DFT results

Crystal  Case  Method  Remark  Result
gas-phase ion-pair formation e⁻ + SnH2(NH2) → SnH2⁺ (as loosely held pieces) + NH2⁻ + e⁻  -  r2SCAN-D4//ωB97X-D3(BJ)  not checked against measurements  thermochemical threshold energy at 0 K 9.43 eV
fragmentation of a C6 chain adsorbed on Ir(211) into 2 surface-bound CCC species  chain-C6: a chain of bare carbon atoms  harmonic transition-state theory on RPBE//rev-vdW-DF2  a much lower path may exist  log10 of the forward rate constant in s⁻¹ (200 °C) -3.3; log10 of the forward rate constant in s⁻¹ (300 °C) -0.3; log10 of the forward rate constant in s⁻¹ (400 °C) 1.9; log10 of the backward rate constant in s⁻¹ (300 °C, per site at unit coverages) -5.1
InGaZnO₄ in a low-density amorphous state at 5.24 g/cm³  O atom (bonded to 1 In, 1 Ga and 1 Zn; 3.06 Å from the defect) at an O vacancy holding one H (charge -1; as H on metal; the missing O was bonded to 2 Ga and 2 Zn; nearest metals Ga at 1.8 Å, Zn at 2.5 Å, Ga at 2.9 Å, In at 3.3 Å and Zn at 3.5 Å)  DFT-r2SCAN  such values missed their lab check; a learned potential made the glass; it may ionize in a larger cell; metals trap two of the electrons, and in HSE06 such forms are almost never as stable as charge +1; includes a lasting rearrangement of the glass  quadrupole coupling C_Q of ¹⁷O 4.92 MHz; field-gradient asymmetry η 0.35
metathesis reaction MoCl₄ + Al(CH₃)₃ → Mo(CH₃)Cl₃ + Al(CH₃)₂Cl in the gas phase  -  r2SCAN-D4//ωB97X-D3(BJ)  not checked against measurements  reaction enthalpy at 298 K -59.6 kJ/mol
bare Mo(110)  reaction [C5H7O2]* + Ru(tmm)(CO)3 → [C5H7O2]Ru(tmm)(CO)2* + CO (Ru(tmm)(CO)3 = tricarbonyl(trimethylenemethane)ruthenium) at a full inhibitor layer of acetylacetone (enol) (bound by Hacac → C5H7O2* + ½ H2; 3.3 per nm²), less one molecule per cell,, 1.54 nm² cell, gas at 10 Pa  transition-state theory on rev-vdW-DF2//r2SCAN+rVV10  not checked against measurements; from a constrained structure, not a true saddle; the constraint may raise the top; with estimated vibrations  log10 of the rate constant of the reaction from the adsorbed state in s⁻¹ (250 °C) 0.4
pyrrole adsorbed on Si(100)-(2×1), with one OH and one H on each dimer, and every OH on the same side of the row  not dissociated, surface concentration 0.85E14 cm-2  rev-vdW-DF2//r2SCAN+rVV10  not checked against measurements  adsorption energy (negative if bound) -0.58 eV
one Ru atom on substrate-free monolayer 1H-MoS₂ with a Mo-centred vacancy complex that includes all six S neighbours, three from each face  adsorption geometry, 74-atom sheet under periodic boundary conditions  HSE06+rVV10 on r2SCAN+rVV10 geometries  -  highest filled level relative to the vacuum (on the atom's side) -6.04 eV; lowest empty level relative to the vacuum (on the atom's side) -5.52 eV
6-cation-layer rutile (P42/mnm) SnO₂(100) slab in vacuum  double-sided adsorption, 1 NH₃ per side per (2×1) cell of 30 Å²  one-shot HSE06 on r2SCAN+rVV10 orbitals and geometries  not checked against measurements; sensitive to the arrangement of H; a one-shot gap may be too wide; the k-mesh can miss a band edge  electron affinity (from the bulk band edge, mean of both faces) 4.29 eV
Rh(C₂H₅)F₅ + H → RhF₅ + C₂H₆ reaction with all species adsorbed on Rh(111)  -  RPBE//rev-vdW-DF2  only an estimate, as no saddle converged  activation barrier from the separately adsorbed reactants 1.68 eV
wurtzite (B4) ZnO with a bare (101̄0) surface  Cl atom (bonded to 2 Zn of the surface) of the adsorbed product of the step MoO2Cl2 → MoO2Cl* + Cl*, surface coverage 0.75 nm⁻²  r2SCAN+rVV10  the product may have lower forms  shortest bond length Cl-Zn (to the surface) 2.33 Å; longest bond length Cl-Zn (to the surface) 2.35 Å; height above the adsorbate-free surface's top heavy atom 1.7 Å
HCl adsorbed on amorphous SiO2 with 4.1 OH per nm²  coverage 0.69 per nm², intact  HSE06-D3//r2SCAN+rVV10  the same calculation in r2SCAN+rVV10 missed its lab check; one small patch, and a learned potential made the glass; the surface is metastable, as it has a lower form  adsorption energy (negative if bound) -0.49 eV
gaseous Ru(Me-amd)2(CO)2  Me-amd: N,N'-dimethylacetamidinato  PBE0-D3(BJ)  -  shortest Ru-N distance (centre to ligand) 2.080 Å; longest Ru-N distance (centre to ligand) 2.122 Å; Ru-C distance (centre to ligand) 1.857 Å; intrinsic atomic orbital charge on the central Ru 0.82 e; Bader charge on the central Ru 1.23 e